optB88-vdW//r2SCAN+rVV10 run on amorphous HfO2 with 6.7 OH per nm², reaction O-[C5H13O2Si]* + Hf(OtBu)4 → O-Hf(OtBu)3* + [C5H13O2Si]OtBu* (Hf(OtBu)4 = tetrakis(tert-butoxo)hafnium) at a full inhibitor layer of trimethoxy(propyl)silane (bound by Si(nPr)(OMe)3 + H* → SiC5H13O2* + CH4O; 2.5 per nm²), 1.19 nm² cell (remark: not checked against measurements; a higher saddle may lie on the way; an unconfirmed saddle; one patch of a glass that a learned potential made) finished: transition-state energy referenced to the reactants at infinite separation = 1.90 eV
ωB97M-V//r2SCAN+rVV10 run on a-Si₃N₄ with 4.3 NH₂/nm² and 4.3 NH/nm², reaction N-H* + Ru(EtCp)2 → N-Ru(EtCp)* + EtCpH (Ru(EtCp)2 = bis(ethylcyclopentadienyl)ruthenium) at a full inhibitor layer of butanal (bound by butanal → C4H8O*; 0.9 per nm²), 1.16 nm² supercell (remark: not checked against measurements; its edge-sharing tetrahedra may be unusually reactive; one patch of a glass that a learned potential made; the slab has a lower form) finished: transition-state energy referenced to the reactants at infinite separation = 1.84 eV, activation energy from the adsorbed state = 3.04 eV, change in transition-state energy due to the inhibitor (inhibited − uninhibited, most favorable site on each) = -0.15 eV, E(adsorbed products) − E(separated reactants) = 0.81 eV, reaction energy from the separated reactants to the separated products = 1.82 eV
optB88-vdW//r2SCAN+rVV10 run on methylated amorphous SiO2 (a model of SiOCH), with 2.8 Si-CH3 and 1.4 OH per nm², reaction O-H* + Ru(dmbd)(CO)3 → O-Ru(CO)3(dmbd·H)* (Ru(dmbd)(CO)3 = tricarbonyl(2,3-dimethylbutadiene)ruthenium) at a full inhibitor layer of (dimethylamino)trimethylsilane (bound by SiMe3(NMe2) + H* → SiC3H9* + C2H7N; 0.7 per nm²), 1.45 nm² cell (remark: not checked against measurements; an unconfirmed saddle; one patch of a glass that a learned potential made; the slab may have a lower form) finished: transition-state energy referenced to the reactants at infinite separation = 1.02 eV, activation energy from the adsorbed state = 1.81 eV, change in transition-state energy due to the inhibitor (inhibited − uninhibited, most favorable site on each) = 0.72 eV
optB88-vdW//r2SCAN+rVV10 run on amorphous Al₂O₃ surface bearing 7.2 OH groups per nm², reaction O-H* + Mo(PhEt)2 → O-Mo(PhEt)(PhEt·H)* (Mo(PhEt)2 = bis(ethylbenzene)molybdenum) at a full inhibitor layer of butylphosphonic acid (bound by BuPO3H2 + OH* → PC4H10O3* + H2O; 5.4 per nm²), less one molecule per cell,, 1.11 nm² supercell (remark: not checked against measurements; from a constrained structure, not a true saddle; one patch of a glass that a learned potential made; the reference layer relaxed to a lower form; the slab has a lower form) finished: transition-state energy referenced to the reactants at infinite separation = 7.55 eV, change in transition-state energy due to the inhibitor (inhibited − uninhibited, most favorable site on each) = 7.52 eV